First-principles data

Calculations on the (010) facet of Cd5HgSe3Te3 (Cm) (slab thickness = 6.7 Å) with DFT (r2SCAN) yield an EA of 3.92 eV. With HSE06@PBE, we obtain for the (110) facet of HfSiO4 (hafnium orthosilicate) (F-43m) (slab thickness = 8.7 Å) a calculated bandgap of 2.46 eV. Experimentally, bulk HfSiO4 (amorphous) has a band gap of 6.0 eV. Calculations on the (010) facet of ordered Cd0.2Hg0.4Zn0.4Te (Cm) (slab thickness = 6.6 Å) with DFT (LDA) yield a γ_surf of 0.34 J/m². Calculations on V_Li^0 in LiPdGa2 (Fm-3m) (supercell size: 32 atoms, reference: pure elements) with DFT-PBEsol yield an energy of formation of 0.61 eV. Calculations on Ga4AlPAs4 (Cm) with DFT (r2SCAN) yield a calculated bandgap of 1.54 eV. Calculations on the (100) facet of ordered Hf0.5Zr0.5O2 (Cmmm) (slab thickness = 6.8 Å) with DFT (r2SCAN) yield an IP of 7.70 eV. With DFT-PBEsol, we obtain for the (10-10) surface of hcp Y (P63/mmc) (9.3 Å film) an E_vac − E_F of 3.37 eV. Experiment gives Y (hcp, P63/mmc) a work function of 3.1 eV (polycrystal). With DFT-PBEsol, we obtain for the (110) facet of HfOs (Pm-3m) (slab thickness = 4.6 Å) (remark: doubtful) a N(E) within ~0.2 eV of E_F of 0.619 states/eV per atom. Calculations on C substituting for N in willemite-II Si3N4 (I-43d) (1 in 16) with DFT (LDA) yield a cell spin magnetic moment of 1 μ_B and a maximum atom-resolved spin moment of 0.327 μ_B. Calculations on Se_P (site 1 of 2) in ordered InAs0.5P0.5 (P-4m2) (1 in every 6 substituted) with PET-OMAD-S+D3(BJ) (machine-learned potential) yield an energy of substitution of -0.32 eV. With PET-OMat-S (machine-learned potential), we obtain for Cl substituting for Te (site 3 of 3) in Mo2SeTe3 (P3m1) (1 in 12) (remark: doubtful: it includes the strain energy of another functional's geometry) an energy of substitution of 0.08 eV. Calculations on K2Na3Cl5 (I4/mmm) with DFT (r2SCAN) yield an E_f of -2.12 eV/atom.